Calculated properties

- CoCu₆ [Fmmm]: DFT (PBEsol) lowest optical phonon at the zone centre (negative if imaginary) -62.74 cm⁻¹
- CaAg₂GeO₄ [I222], on the lattice of SrAg2GeO4: r2SCAN meta-GGA density of states within about 0.2 eV of the Fermi level 0.024 states/eV per atom
- RbUO₃Cl [P2₁/m], +3% uniaxial strain along [100], other dimensions held: SOGGA11-X calculated band gap 6.2 eV
- BaAuAg [C2/m]: DFT-LDA volume 27 Å³/atom
- vacancy-ordered double perovskite Rb2SeBr6 [Fm-3m], -2.4% uniaxial strain along [111]: DFT (PBEsol) (remark: doubtful) electron effective mass 0.33 m_e
- ordered MoSn₀.₅Ge₀.₅ [R3m]: DFT (PBEsol) calculated band gap 0.0 eV
- ordered Cs₀.₇₅Na₀.₂₅Te [Immm], -0.8% uniaxial strain along [001]: HSE06 hybrid DFT calculated smallest direct gap 1.568 eV, energy relative to the unstrained cell 0.255 meV/atom, uniaxial stress, positive in tension -0.170 GPa
- Zr2AgAuZn4 [Amm2]: MACE-MPA-0 (machine-learned potential) lowest optical phonon at the zone centre (negative if imaginary) 53.21 cm⁻¹
- Fe₄Ga₃Ge [P4/mmm]: HSE06 hybrid DFT (remark: doubtful: it relaxed to a cell whose proportions differ from the given one's by over 8%) formation energy 0.3 eV/atom
- Cd6SnSiNF [F-43m]: r2SCAN meta-GGA calculated band gap 0.0 eV
- AgPd₂Sn₄ [R3̄m]: DFT-LDA formation energy -0.3 eV/atom
- V3PbC [Cmcm]: DFT (PBEsol) formation energy -0.2 eV/atom
- Co₅CuTi₆ [Cmmm], -2% biaxial strain in the (100) plane: DFT (PBEsol) volume 13 Å³/atom
- MoCu₃Se₄ [P4̄3m]: DFT-LDA density of states within about 0.2 eV of the Fermi level 0.858 states/eV per atom, shear modulus (Hill average) 18.76 GPa, Young's modulus (Hill average) 48.76 GPa, elastic constant C11 64.92 GPa, elastic constant C12 28.30 GPa, elastic constant C44 19.07 GPa
- Mn₂Au₁₀AlIn [I4/mmm], spins alternating (101) planes: DFT-LDA (remark: doubtful: it includes the strain energy of another functional's geometry) energy relative to the ferromagnetic start 30.61 meV per Mn atom
- CrGa₁₂ [Im3̄]: r2SCAN meta-GGA (remark: doubtful; without LO-TO splitting) highest zone-center phonon 227 cm-1
- AlYAu₂ [Fm3̄m]: r2SCAN meta-GGA volume 20 Å³/atom
- C₁₂H₁₀Cl₂ZnN₂O₄ [P1̄]: rVV10 calculated smallest direct gap 2.418 eV
- CaMgGa2Al [I-4m2]: optB88-vdW lowest optical phonon at the zone centre (negative if imaginary) 103.5 cm⁻¹
- Rb₃FeO₄ [I4/mmm]: HSE06 hybrid DFT density 3.853 g/cm³, mean distance to the nearest neighbour 2.219 Å, lattice constant a 6.470 Å, lattice constant c 7.746 Å, mean distance from the Rb site to its first shell of neighbours 2.993 Å
- Nb5Cr [Cmmm], -1% biaxial strain in the (001) plane: r2SCAN meta-GGA volume 17 Å³/atom
- C2H6Te6 [P21/c]: r²SCAN+D3(BJ)-ATM formation energy 0.4 eV/atom
- EuAuP [I4̄m2]: DFT (PBEsol) density of states within about 0.2 eV of the Fermi level 1.877 states/eV per atom, spin polarisation near the Fermi level 88.02 %, shear modulus (Hill average) 35.78 GPa, Young's modulus (Hill average) 94.16 GPa, elastic constant C11 128.1 GPa, elastic constant C12 48.64 GPa
- Rh₄Ni₃ [Cm]: PET-OMat-S (machine-learned potential) formation energy 0.0 eV/atom